r²SCAN gives the Fe-Co-Al compound FeCoAl$_{3}$ in P4/mmm a largest local moment of 0.78 Bohr magnetons, a J$_{s}$ of 0.00 T, an unsigned degree of spin polarisation at E$_{F}$ of 0.00 % and an energy of the lowest non-ferromagnetic order relative to the ferromagnetic state of -9 meV per magnetic atom.

r²SCAN predicts that Lu2FeCoC2 in Pmmm has a largest local moment of 1.96 Bohr magnetons, a J$_{s}$ of 0.00 T, an unsigned degree of spin polarisation at E$_{F}$ of 0.00 % and an energy of the lowest non-ferromagnetic order relative to the ferromagnetic state of -104.7 meV per magnetic atom.

r2SCAN+rVV10 predicts that Ag$_{2}$ScCl$_{7}$ (silver scandium chloride) in P-1 has a largest local moment of 0.40 Bohr magnetons and a J$_{s}$ of 0.00 T.

r2SCAN+rVV10 gives VSb$_{3}$S$_{6}$ in P2$_{1}$/m a largest local moment of 1.71 Bohr magnetons, a J$_{s}$ of 0.00 T and an energy of the lowest non-ferromagnetic order relative to the ferromagnetic state of -1 meV per magnetic atom.

r2SCAN+rVV10 gives FeP$_{3}$N$_{6}$ in I-42d a largest local moment of 3.70 Bohr magnetons, a J$_{s}$ of 0.00 T and an energy of the lowest non-ferromagnetic order relative to the ferromagnetic state of -15.9 meV per magnetic atom.

r2SCAN+rVV10 gives CoAlCrBSe$_{6}$ in P-1 (remark: the magnetic order is undecided) a largest local moment of 2.99 Bohr magnetons, a J$_{s}$ of 0.17 T, an unsigned degree of spin polarisation at E$_{F}$ of 23 % and an energy of the lowest non-ferromagnetic order relative to the ferromagnetic state of 4 meV per magnetic atom.

r²SCAN predicts that Cu$_{12}$Fe$_{17}$OsO$_{40}$ (copper iron osmium oxide) in C2/m has a largest local moment of 3.77 Bohr magnetons, a J$_{s}$ of 0.06 T and an energy of the lowest non-ferromagnetic order relative to the ferromagnetic state of -204 meV per magnetic atom.

HSE06 predicts that Mo$_{5}$O$_{12}$ (molybdenum oxide) in Pbcn has a largest local moment of 1.50 Bohr magnetons and a J$_{s}$ of 0.00 T.

r²SCAN predicts that TiTa$_{2}$Fe$_{4}$IrSn$_{3}$ in I-4m2 has a largest local moment of 2.04 Bohr magnetons, a J$_{s}$ of 0.00 T and an unsigned degree of spin polarisation at E$_{F}$ of 0.00 %.

r²SCAN predicts that the Sc-Nb-V-Mn compound Sc$_{2}$Nb$_{3}$V$_{2}$Mn$_{8}$ in I-4 has a largest local moment of 3.07 Bohr magnetons, a J$_{s}$ of 0.00 T and an unsigned degree of spin polarisation at E$_{F}$ of 0.00 %.

r2SCAN+U predicts that MgV$_{3}$Si$_{2}$O$_{8}$ in R-3m has a largest local moment of 2.14 Bohr magnetons, a J$_{s}$ of 0.00 T and an energy of the lowest non-ferromagnetic order relative to the ferromagnetic state of -288 meV per magnetic atom.

r²SCAN predicts that Cu$_{2}$RuO$_{6}$ (copper ruthenium oxide) in P2$_{1}$/m (remark: the magnetic order is undecided) has a largest local moment of 0.23 Bohr magnetons, a J$_{s}$ of 0.00 T, an unsigned degree of spin polarisation at E$_{F}$ of 41 % and an energy of the lowest non-ferromagnetic order relative to the ferromagnetic state of 0.0 meV per magnetic atom.

Experimentally, MnZn3 (α) has an ordered moment of 2.5 μB (for Mn, neutron diffraction). r²SCAN predicts that MnZn3 in P63/mmc has a largest local moment of 3.75 Bohr magnetons, a J$_{s}$ of 0.76 T, an unsigned degree of spin polarisation at E$_{F}$ of 33 % and an energy of the lowest non-ferromagnetic order relative to the ferromagnetic state of 24 meV per magnetic atom.

r²SCAN gives the Co-In compound Co$_{3}$In in P4/nmm a largest local moment of 1.95 Bohr magnetons and an unsigned degree of spin polarisation at E$_{F}$ of 41 %.

r2SCAN+rVV10 predicts that BiMoO$_{3}$ (bismuth molybdenum oxide) in P2$_{1}$/c has a largest local moment of 0.35 Bohr magnetons, a J$_{s}$ of 0.00 T, an unsigned degree of spin polarisation at E$_{F}$ of 0.00 % and an energy of the lowest non-ferromagnetic order relative to the ferromagnetic state of -5 meV per magnetic atom.

r2SCAN+U gives LuMoO$_{4}$ (lutetium molybdenum oxide) in C2/c a largest local moment of 0.49 Bohr magnetons, a J$_{s}$ of 0.00 T and an energy of the lowest non-ferromagnetic order relative to the ferromagnetic state of -3 meV per magnetic atom.

r²SCAN gives the W-Mn compound W$_{2}$Mn in P4/nmm a largest local moment of 3.06 Bohr magnetons, a J$_{s}$ of 0.00 T, an unsigned degree of spin polarisation at E$_{F}$ of 0.00 % and an energy of the lowest non-ferromagnetic order relative to the ferromagnetic state of -34 meV per magnetic atom.

r²SCAN gives Pt$_{2}$IrO$_{6}$ (platinum iridium oxide) in Pmn2$_{1}$ a largest local moment of 0.23 Bohr magnetons, a J$_{s}$ of 0.00 T, an unsigned degree of spin polarisation at E$_{F}$ of 0.00 % and an energy of the lowest non-ferromagnetic order relative to the ferromagnetic state of -4 meV per magnetic atom.

r2SCAN+U predicts that Cu$_{3}$FeSc$_{3}$RhO$_{9}$ in P3m1 has a largest local moment of 3.75 Bohr magnetons, a J$_{s}$ of 0.00 T and an energy of the lowest non-ferromagnetic order relative to the ferromagnetic state of -264 meV per magnetic atom.

r²SCAN predicts that Fe$_{2}$Ga$_{2}$Te$_{5}$ (iron gallium telluride) in R-3m has a largest local moment of 3.30 Bohr magnetons, a J$_{s}$ of 0.00 T, an unsigned degree of spin polarisation at E$_{F}$ of 0.00 % and an energy of the lowest non-ferromagnetic order relative to the ferromagnetic state of -102.1 meV per magnetic atom.

r2SCAN+rVV10 predicts that Mn$_{2}$GeSe$_{5}$ in P-1 has a largest local moment of 4.03 Bohr magnetons, a J$_{s}$ of 0.52 T, an unsigned degree of spin polarisation at E$_{F}$ of 88 % and an energy of the lowest non-ferromagnetic order relative to the ferromagnetic state of 18 meV per magnetic atom.

HSE06 predicts that In$_{3}$WO$_{6}$ (indium tungsten oxide) in P-1 (remark: the magnetic order is undecided) has a largest local moment of 0.87 Bohr magnetons, a J$_{s}$ of 0.00 T and an energy of the lowest non-ferromagnetic order relative to the ferromagnetic state of -73 meV per magnetic atom.

r2SCAN+U predicts that In$_{2}$CrO$_{3}$ (indium chromium oxide) in P2$_{1}$/c has a largest local moment of 2.43 Bohr magnetons, a J$_{s}$ of 0.00 T, an unsigned degree of spin polarisation at E$_{F}$ of 0.00 % and an energy of the lowest non-ferromagnetic order relative to the ferromagnetic state of -26 meV per magnetic atom.

r2SCAN+rVV10 gives Bi2VTe5 in P-3m1 (remark: the magnetic order is undecided) a largest local moment of 2.70 Bohr magnetons, a J$_{s}$ of 0.14 T and an energy of the lowest non-ferromagnetic order relative to the ferromagnetic state of 0.0 meV per magnetic atom.